Task: estimate the r²SCAN result for CsLaZnTe3 (space group Cmcm).
Answer: mass per unit volume 5.02 g cm⁻³, decomposition energy (negative if stable) -4 meV per atom and cohesion energy 3.52 eV atom⁻¹
When CsLaZnTe3 (Cmcm) is measured, the density is 5.248 g/cm³ (orthorhombic, 153 K, calculated from X-ray cell).

Task: estimate the PBEsol result for Ti5NbC3 (space group C2/m, monoclinic).
Answer: mass per unit volume 5.21 g cm⁻³, decomposition energy (negative if stable) 40 meV per atom and total DOS at the Fermi energy 0.64 per eV per atom

Task: estimate the r²SCAN result for BiSbO4 (space group P-1).
Answer: mass per unit volume 8.13 g cm⁻³, decomposition energy (negative if stable) 31 meV per atom and cohesion energy 4.15 eV atom⁻¹

Task: estimate the r²SCAN result for YAl (space group Cmcm, orthorhombic) (without spin polarization).
Answer: mass per unit volume 3.76 g cm⁻³, cohesion energy 4.32 eV atom⁻¹ and total DOS at the Fermi energy 0.921 per eV per atom
Experimentally, YAl (Cmcm) has a density of 3.921 g/cm³ (X-ray density).

Task: estimate the r²SCAN result for wolframite-type manganese tungstate.
Answer: mass per unit volume 7.35 g cm⁻³, decomposition energy (negative if stable) -89 meV per atom and cohesion energy 6.05 eV atom⁻¹
In the lab, it shows a density of 7.2 g/cm³ (monoclinic, 298 K).

Q: What does rev-vdW-DF2 give for As2Te2Se (space group R-3m, rhombohedral)?
A: The mass per unit volume is 6.03 g cm⁻³ and the decomposition energy (negative if stable) is -15 meV per atom.

Task: estimate the r²SCAN result for Ti4ON (space group I41md).
Answer: mass per unit volume 5.01 g cm⁻³, decomposition energy (negative if stable) 23 meV per atom, cohesion energy 6.09 eV atom⁻¹ and total DOS at the Fermi energy 0.44 per eV per atom

Task: estimate the r²SCAN+rVV10 result for roquesite (copper indium sulfide).
Answer: mass per unit volume 4.81 g cm⁻³, decomposition energy (negative if stable) -34 meV per atom and cohesion energy 3.85 eV atom⁻¹
Measurements on it find a density of 4.8 g/cm³ (roquesite).

Task: estimate the r²SCAN+rVV10 result for KSbS2 (space group P21/c, monoclinic).
Answer: mass per unit volume 3.36 g cm⁻³, decomposition energy (negative if stable) 40 meV per atom and cohesion energy 3.30 eV atom⁻¹
When KSbS2 (monoclinic, C2/c) is measured, the density is 3.26 g/cm³ (X-ray density).

Q: What does r²SCAN+rVV10 give for In2BiSb (space group I-42d)?
A: The mass per unit volume is 6.42 g cm⁻³, the decomposition energy (negative if stable) is 2 meV per atom, the cohesion energy is 2.78 eV atom⁻¹ and the total DOS at the Fermi energy is 0.00 per eV per atom.

Task: estimate the r²SCAN+rVV10 result for CuSnIrS4 (space group Imma, orthorhombic).
Answer: mass per unit volume 6.42 g cm⁻³, decomposition energy (negative if stable) -53 meV per atom and cohesion energy 4.49 eV atom⁻¹

Task: estimate the r²SCAN result for Ca3Pt4Zn7 (space group C2/m).
Answer: mass per unit volume 8.89 g cm⁻³, decomposition energy (negative if stable) 26 meV per atom, cohesion energy 3.48 eV atom⁻¹ and total DOS at the Fermi energy 0.39 per eV per atom

Task: estimate the r²SCAN result for Ho2S (space group Pnma).
Answer: mass per unit volume 7.91 g cm⁻³ and total DOS at the Fermi energy 0.31 per eV per atom

Task: estimate the PBEsol result for Y4AgHg3 (space group I4/mmm).
Answer: mass per unit volume 9.13 g cm⁻³, decomposition energy (negative if stable) 0 meV per atom and total DOS at the Fermi energy 0.87 per eV per atom

Q: What does r²SCAN+rVV10 give for Bi2Ge2S5 (space group Pnma, orthorhombic)?
A: The mass per unit volume is 5.72 g cm⁻³, the decomposition energy (negative if stable) is 54 meV per atom and the cohesion energy is 3.51 eV atom⁻¹.

Q: What does r²SCAN give for fergusonite gadolinium niobate?
A: The mass per unit volume is 6.85 g cm⁻³, the decomposition energy (negative if stable) is -112 meV per atom and the cohesion energy is 7.03 eV atom⁻¹.

Task: estimate the r²SCAN result for Ba3Pt2O7 (space group Cc, monoclinic).
Answer: mass per unit volume 7.80 g cm⁻³, decomposition energy (negative if stable) 85 meV per atom and cohesion energy 4.96 eV atom⁻¹
Experimentally, Ba3Pt2O7 (hexagonal, P-62c) has a density of 7.99 g/cm³.

Task: estimate the r²SCAN result for Na2ZnGe (space group Cmcm, orthorhombic).
Answer: mass per unit volume 3.35 g cm⁻³, decomposition energy (negative if stable) -44 meV per atom, cohesion energy 2.08 eV atom⁻¹ and total DOS at the Fermi energy 0.06 per eV per atom

Q: What does r²SCAN give for TmAgW2O8 (space group C2/m, monoclinic)?
A: The mass per unit volume is 8.63 g cm⁻³ and the decomposition energy (negative if stable) is -31 meV per atom.

Task: estimate the r²SCAN result for MgZn2S3 (space group Cc, monoclinic).
Answer: mass per unit volume 3.38 g cm⁻³, decomposition energy (negative if stable) 20 meV per atom and cohesion energy 3.45 eV atom⁻¹

Q: What does r²SCAN give for NaTmGeO4 (space group Pnma, orthorhombic)?
A: The mass per unit volume is 5.83 g cm⁻³ and the decomposition energy (negative if stable) is -33 meV per atom.

Q: What does r²SCAN give for barium azide (space group P21/m, monoclinic)?
A: The mass per unit volume is 3.23 g cm⁻³, the decomposition energy (negative if stable) is 65 meV per atom and the cohesion energy is 4.63 eV atom⁻¹.
As measured, it has a density of 3.22 g/cm³.

Task: estimate the r²SCAN+rVV10 result for Ca4S3 (space group R-3m, rhombohedral).
Answer: mass per unit volume 2.37 g cm⁻³, decomposition energy (negative if stable) 43 meV per atom, cohesion energy 4.67 eV atom⁻¹ and total DOS at the Fermi energy 0.18 per eV per atom

Q: What does r²SCAN+rVV10 give for CuPS (space group Pnma, orthorhombic)?
A: The mass per unit volume is 4.10 g cm⁻³, the decomposition energy (negative if stable) is 4 meV per atom and the cohesion energy is 3.88 eV atom⁻¹.